formula; space group; system; theory; result
kesterite CZTSe; I-4, #82; uniaxial [001] strain of -2%; PBEsol; "strain energy 1.217 meV/atom; uniaxial stress σ (positive in tension) -0.849 GPa"
GeSi₃; R3m, #160; ε_biax = +1.6% in the (0001) plane; vdW-DF3-opt1; "strain energy 6.517 meV/atom; half-trace of the in-plane stress tensor (compression negative) 3.067 GPa"
InAlPAs; Pmm2, #25; uniaxial [001] strain of +1.5%; r²SCAN+D3(BJ); "strain energy 1.146 meV/atom; uniaxial stress σ (positive in tension) 1.044 GPa"
hexagonal InGaO₃; -; -2.25% strain along [11-20], no Poisson relaxation; PET-OMat-S (machine-learned potential); "strain energy 5.022 meV/atom; uniaxial stress σ (positive in tension) -6.105 GPa"
LiNbO2; P63/mmc; -3% uniaxial strain along [11-20], other dimensions held; PET-OMat-S+D3(BJ) (machine-learned potential); "strain energy 12.43 meV/atom; uniaxial stress σ (positive in tension) -14.22 GPa"
KCuH₂; C2/m, #12; uniaxial [001] strain of +3%; PET-MAD-S 1.6+D3(BJ) (machine-learned potential); "strain energy 1.847 meV/atom; uniaxial stress σ (positive in tension) 1.258 GPa"
stannite silver zinc tin sulfide; -; ε_biax = +1.5% in the (001) plane, all other strains zero; WC; "strain energy 4.088 meV/atom; half-trace of the in-plane stress tensor (compression negative) 1.855 GPa"
GeBi₄Te₇; P-3m1, #164; ε_biax = -2% in the (0001) plane; rVV10; "strain energy 5.623 meV/atom; half-trace of the in-plane stress tensor (compression negative) -1.320 GPa"
TaW2B6; R-3m; -1.5% uniaxial strain along [11-20]; PET-OMAD-S (machine-learned potential); "strain energy 2.825 meV/atom; uniaxial stress σ (positive in tension) -6.902 GPa"
RbCdClBr2; P21/m; -1.5% biaxial strain in the (001) plane; PET-OMAD-S (machine-learned potential); "strain energy 0.899 meV/atom; half-trace of the in-plane stress tensor (compression negative) -0.310 GPa"
MgZn5S2Se4; Cm; -0.5% uniaxial strain along [001]; PBEsol; "strain energy 0.170 meV/atom; uniaxial stress σ (positive in tension) -0.498 GPa"
Ca₃SnF₂; Cmcm, #63; ε_biax = +1.6% in the (001) plane, all other strains zero; WC; "strain energy 3.340 meV/atom; half-trace of the in-plane stress tensor (compression negative) 1.440 GPa"